Formula & Symmetry & System & Method & Remark & κ$_{L}$ along the highest-κ$_{L}$ direction (BTE, HSE06, 50 K) [W/m·K] & Tr(κ$_{L}$)/3 of the isotope-pure crystal at 50 K from the phonon Boltzmann equation with HSE06 [W/m·K] & aa component of the lattice thermal conductivity tensor at 50 K (phonon Boltzmann equation, DFT-HSE06) [W/m·K] & κ$_{lat}$ along the b axis at 50 K from the phonon Boltzmann equation in HSE06 [W/m·K] & Component of the lattice thermal conductivity tensor along c at 50 K (DFT-HSE06, BTE) [W/m·K] \\
\hline
SnV$_{3}$O$_{9}$ & Cc & temperature: 50 & HSE & without scattering by spins & 9.02 & 7.74 & 8.79 & 7.10 & 7.12 \\